Computed values

When the (001) surface of tetragonal zinc(II) sulfide (P4_2/mnm) (slab thickness = 11.4 Å) is calculated with r²SCAN, the mean NN distance is 2.269 Å, the film thickness (nucleus to nucleus) is 9.871 Å and the min. internuclear distance is 2.234 Å. When a sheet of monoclinic Bi4Sb2Te9 (C2/m) (number of layers: 1) is calculated with PBE+D3(BJ), the mean NN distance is 3.049 Å, the thickness t measured between outermost atomic centres is 7.623 Å, the a is 4.309 Å and the b-axis lattice constant is 22.44 Å. We ran PBE on the (110) surface of tetragonal LaPtGe (I4_1md) (slab thickness = 6.1 Å) and found that its mean NN distance is 2.646 Å, its film thickness (nucleus to nucleus) is 4.550 Å and its min. internuclear distance is 2.456 Å. When the (110) surface of tetragonal LaPt2Si2 (P4/nmm) (slab thickness = 4.3 Å) is calculated with r²SCAN, the mean NN distance is 2.522 Å, the film thickness (nucleus to nucleus) is 2.426 Å and the min. internuclear distance is 2.378 Å. We ran PBEsol on the (100) surface of TaMoGe2Si2 (C2/m) (16.3 Å film) and found that its mean NN distance is 2.629 Å, its film thickness (nucleus to nucleus) is 14.88 Å and its min. internuclear distance is 2.527 Å. When the (001) surface of monoclinic Hf2N2O (C2/c) (slab thickness = 7.2 Å) is calculated with r²SCAN, the mean NN distance is 2.045 Å, the film thickness (nucleus to nucleus) is 4.760 Å and the min. internuclear distance is 1.966 Å. When the (111) surface of bcc indium metal (slab thickness = 7.7 Å) is calculated with PBE, the mean NN distance is 3.170 Å, the film thickness (nucleus to nucleus) is 6.338 Å and the min. internuclear distance is 3.169 Å. We ran PBEsol on a (010) film of ordered Sc0.25In0.5Al0.25N (thickness ≈ 8 Å, indices referred to the ordered cell, As substituted for the outermost N) and found that its mean NN distance is 2.031 Å, its thickness t measured between outermost atomic centres is 8.699 Å and its substituent–host nearest-neighbor distance in the film is 2.481 Å. We ran PBEsol on the (001) surface of cotunnite-type zirconium oxide (slab thickness = 6.5 Å) and found that its mean NN distance is 2.067 Å, its film thickness (nucleus to nucleus) is 5.796 Å and its min. internuclear distance is 2.016 Å. We ran PBEsol on the (110) surface of IrCuAl2 (P4/mmm) (8.4 Å film) and found that its mean NN distance is 2.528 Å, its film thickness (nucleus to nucleus) is 6.595 Å and its min. internuclear distance is 2.485 Å. We ran r²SCAN on the (001) surface of Na3SbS4 (I-43m) (7.1 Å film) and found that its mean NN distance is 2.545 Å, its film thickness (nucleus to nucleus) is 6.519 Å and its min. internuclear distance is 2.332 Å. When the (110) surface of face-centered cubic cobalt metal (slab thickness = 5.0 Å) is calculated with PBE, the mean NN distance is 2.397 Å, the film thickness (nucleus to nucleus) is 3.457 Å and the min. internuclear distance is 2.397 Å. When a (10-10) film of titanium (approximately 13 Å thick, with Ag on the outermost Ti sites) is calculated with PBE, the mean NN distance is 2.842 Å, the thickness t measured between outermost atomic centres is 10.92 Å and the substituent–host nearest-neighbor distance in the film is 2.904 Å. When the (100) surface of TaNbO5 (Pmn21) (7.7 Å film) is calculated with PBE, the mean NN distance is 1.866 Å, the film thickness (nucleus to nucleus) is 6.320 Å and the min. internuclear distance is 1.823 Å. We ran PBE on the (110) surface of zinc-blende indium monophosphide (slab thickness = 4.2 Å) and found that its mean NN distance is 2.510 Å, its film thickness (nucleus to nucleus) is 2.572 Å and its min. internuclear distance is 2.510 Å. We ran PBEsol on the (10-10) surface of L11 NiCu (R-3m) (slab thickness = 4.3 Å) and found that its mean NN distance is 2.366 Å, its film thickness (nucleus to nucleus) is 3.296 Å and its min. internuclear distance is 2.337 Å. We ran LDA on the (11-20) surface of rhombohedral HfNbCN (R3m) (slab thickness = 9.4 Å) and found that its mean NN distance is 2.128 Å, its film thickness (nucleus to nucleus) is 7.885 Å and its min. internuclear distance is 2.076 Å. We ran LDA on the (100) surface of monoclinic In2Al5 (C2/m) (slab thickness = 4.5 Å) and found that its mean NN distance is 2.791 Å, its film thickness (nucleus to nucleus) is 2.861 Å and its min. internuclear distance is 2.710 Å. We ran PBE on the (111) surface of Ta (Im-3m) (3.8 Å film) and found that its mean NN distance is 2.566 Å, its film thickness (nucleus to nucleus) is 2.421 Å and its min. internuclear distance is 2.421 Å. We ran PBEsol on the (11-20) surface of rhombohedral CoCu (R-3m) (slab thickness = 7.4 Å) and found that its mean NN distance is 2.378 Å, its film thickness (nucleus to nucleus) is 6.160 Å and its min. internuclear distance is 2.307 Å. When a sheet of orthorhombic Ti2N2FBr (Pmm2) (number of layers: 1) is calculated with PBE+D3(BJ), the mean NN distance is 2.104 Å, the thickness t measured between outermost atomic centres is 4.920 Å, the a is 3.184 Å and the b-axis lattice constant is 3.933 Å. When the (11-20) surface of rhombohedral AgInAsI (R3m) (slab thickness = 6.5 Å) is calculated with LDA, the mean NN distance is 2.590 Å, the film thickness (nucleus to nucleus) is 4.852 Å and the min. internuclear distance is 2.490 Å. We ran rev-vdW-DF2 on a sheet of monoclinic ordered GeS0.5Se0.5 (P2_1/m) (2-layer slab) and found that its mean NN distance is 2.478 Å, its thickness t measured between outermost atomic centres is 8.169 Å and its mean interlayer d-spacing is 5.476 Å. When the (11-20) surface of hexagonal NbMoN2 (P-6m2) (slab thickness = 5.9 Å) is calculated with PBEsol, the mean NN distance is 2.064 Å, the film thickness (nucleus to nucleus) is 4.343 Å and the min. internuclear distance is 2.018 Å. We ran PBEsol on the (10-10) surface of rhombohedral NiMn (R-3m) (slab thickness = 4.9 Å) (remark: doubtful) and found that its mean NN distance is 2.314 Å, its film thickness (nucleus to nucleus) is 4.080 Å and its min. internuclear distance is 2.253 Å. We ran PBE on the (001) surface of monoclinic TaAsP (P2/m) (slab thickness = 20.0 Å) and found that its mean NN distance is 2.515 Å, its film thickness (nucleus to nucleus) is 18.28 Å and its min. internuclear distance is 2.249 Å. We ran PBEsol on the (001) surface of tetragonal CsSeO4 (I4_1/amd) (slab thickness = 14.6 Å) and found that its mean NN distance is 1.891 Å, its film thickness (nucleus to nucleus) is 12.68 Å and its min. internuclear distance is 1.657 Å. We ran PBE on the (001) surface of titanium(IV) oxide-B (slab thickness = 12.7 Å) and found that its mean NN distance is 1.864 Å, its film thickness (nucleus to nucleus) is 11.00 Å and its min. internuclear distance is 1.788 Å. When the (110) surface of zinc-blende indium monoantimonide (slab thickness = 9.4 Å) is calculated with PBE, the mean NN distance is 2.859 Å, the film thickness (nucleus to nucleus) is 7.669 Å and the min. internuclear distance is 2.848 Å. We ran PBEsol on the (110) surface of cubic ordered Ta0.25Nb0.75 (Fm-3m) (slab thickness = 4.6 Å) and found that its mean NN distance is 2.683 Å, its film thickness (nucleus to nucleus) is 2.190 Å and its min. internuclear distance is 2.681 Å. We ran PBEsol on the (100) surface of tetragonal LaPd2Ge2 (I4/mmm) (slab thickness = 4.3 Å) and found that its mean NN distance is 2.550 Å, its film thickness (nucleus to nucleus) is 2.637 Å and its min. internuclear distance is 2.473 Å. We ran PBE on the (001) surface of rock-salt indium(II) telluride (slab thickness = 15.7 Å) and found that its mean NN distance is 3.105 Å, its film thickness (nucleus to nucleus) is 13.23 Å and its min. internuclear distance is 3.041 Å.